{"formula": "cyclo[CCH2CCHCHCHCHCH] on Si-terminated PtSi(011) (axes b < a < c)", "xc": "rev-vdW-DF2", "minimum bond length from adsorbed-species carbon to surface silicon [Å]": 1.86, "longest C–C bond in the adsorbed species [Å]": 1.52}
{"formula": "CCHCHCHCHC adsorbed on Si-terminated C54-TiSi2(111)", "xc": "rev-vdW-DF2", "minimum bond length from adsorbed-species carbon to surface silicon [Å]": 1.85, "minimum bond length from adsorbed-species carbon to surface titanium [Å]": 2.17, "longest C–C bond in the adsorbed species [Å]": 1.49}
{"formula": "C2 adsorbate on the Si termination of HfSi(210) (axis convention b < c < a)", "xc": "rev-vdW-DF2", "minimum bond length from adsorbed-species carbon to surface silicon [Å]": 2.04, "minimum bond length from adsorbed-species carbon to surface hafnium [Å]": 2.18, "r(C–C) within the adsorbate [Å]": 1.33}
{"formula": "CH3CC adsorbate on the silicon-terminated (112) face of tetragonal-phase MoSi2", "xc": "rev-vdW-DF2", "remark": "the surface itself rearranges", "minimum bond length from adsorbed-species carbon to surface silicon [Å]": 1.87, "minimum bond length from adsorbed-species carbon to surface molybdenum [Å]": 2.24, "longest C–C bond in the adsorbed species [Å]": 1.51, "adsorbate C–H bond length [Å]": 1.10}
{"formula": "SiCl3CH2CHCH2/NiSi(111) with mixed Ni/Si termination", "xc": "rev-vdW-DF2", "minimum bond length from adsorbed-species carbon to surface silicon [Å]": 1.94, "r(C–C) within the adsorbate [Å]": 1.54, "adsorbate C–Si bond length [Å]": 1.87, "longest intra-adsorbate Si-Cl bond length [Å]": 2.06}
{"formula": "Rh(CH2CHCH2)3 on Si-terminated MnP-type RhSi(011), axes b < a < c", "xc": "rev-vdW-DF2", "minimum bond length from adsorbed-species carbon to surface silicon [Å]": 1.94, "longest intra-adsorbate Rh-C bond length [Å]": 2.23, "longest C–C bond in the adsorbed species [Å]": 1.52}
{"formula": "cyclo-[CH2CH2CH2CH2CH] on Si-terminated NiSi2(111)", "xc": "rev-vdW-DF2", "minimum bond length from adsorbed-species carbon to surface silicon [Å]": 1.91, "longest C–C bond in the adsorbed species [Å]": 1.56}
{"formula": "CH2/CoSi(100) with mixed Co/Si termination", "xc": "rev-vdW-DF2", "minimum bond length from adsorbed-species carbon to surface silicon [Å]": 1.86, "minimum bond length from adsorbed-species carbon to surface cobalt [Å]": 1.99, "adsorbate C–H bond length [Å]": 1.10}
{"formula": "cyclo-[C(CCH3)CCHCHCH] on Si-terminated CoSi2(111)", "xc": "rev-vdW-DF2", "minimum bond length from adsorbed-species carbon to surface silicon [Å]": 1.88, "minimum bond length from adsorbed-species carbon to surface cobalt [Å]": 2.12, "longest C–C bond in the adsorbed species [Å]": 1.52}
{"formula": "CH2NCH adsorbed on Si-terminated TaSi2(10-12)", "xc": "rev-vdW-DF2", "remark": "the surface itself rearranges", "minimum bond length from adsorbed-species carbon to surface silicon [Å]": 1.88, "minimum bond length from adsorbed-species carbon to surface tantalum [Å]": 2.31, "minimum bond length from adsorbed-species nitrogen to surface tantalum [Å]": 2.23, "longest intra-adsorbate C-H bond length [Å]": 1.11, "longest intra-adsorbate C-N bond length [Å]": 1.49}
{"formula": "CH3C(C)CCH3 adsorbed on Ru/Si-terminated CsCl-type RuSi(110)", "xc": "rev-vdW-DF2", "minimum bond length from adsorbed-species carbon to surface silicon [Å]": 1.84, "minimum bond length from adsorbed-species carbon to surface ruthenium [Å]": 2.04, "longest C–C bond in the adsorbed species [Å]": 1.51}
{"formula": "Si-terminated IrSi(011) slab (axes b < a < c) carrying adsorbed CH3CHCH", "xc": "rev-vdW-DF2", "minimum bond length from adsorbed-species carbon to surface silicon [Å]": 1.87, "minimum bond length from adsorbed-species carbon to surface iridium [Å]": 2.20, "adsorbate C–H bond length [Å]": 1.10, "longest C–C bond in the adsorbed species [Å]": 1.54}